Formula & Symmetry & System & Theory & Mean in-plane tensile surface stress [N/m] \\
\hline
triple perovskite Ba$_{3}$NiNb$_{2}$O$_{9}$ (01$\bar{1}$2) surface & - & terminated by a half layer of O over Ba & r2SCAN+U & 0.8 \\
ScCo2CP & Cmcm & (001) surface, ending in half a plane of ScP over Co & r²SCAN & 2.3 \\
FeAlSi2 & Cmcm & (111) surface, ending in Si over Al & r²SCAN & -1.0 \\
Y$_{3}$Ag$_{2}$Zn$_{9}$ (001) surface & Immm, No. 71 & terminated by Y over 2 Zn & r²SCAN & 0.5 \\
CuNb3O8 & P21/c & (001) surface, ending in O over O & r²SCAN & -0.9 \\
Nb$_{6}$Zn$_{7}$ (10$\bar{1}$1) surface & R$\bar{3}$m, No. 166 & terminated by a half layer of Zn over 2 Zn & r²SCAN & 1.8 \\
Y$_{5}$Pd$_{4}$Si$_{6}$ (001) surface & Immm, No. 71 & terminated by Y over 2 Pd & r²SCAN & 2.4 \\
GdMg3 & Fm-3m & (110) surface, ending in GdMg3 over GdMg3 & r²SCAN & 0.7 \\
Zr$_{2}$Au$_{2}$In (201) surface & P4/mbm, No. 127 & terminated by Au over Zr & r²SCAN & 1.3 \\
CaCu$_{2}$Ge$_{2}$ (103) surface & I4/mmm, No. 139 & terminated by Cu over Ge & r²SCAN & -0.3 \\
CoPd$_{3}$ (100) surface & P4/mmm, No. 123 & terminated by a half layer of Pd over CoPd & r²SCAN & 0.8 \\
W$_{2}$C (101) surface & Pnnm, No. 58 & terminated by W over C & r²SCAN & 1.6 \\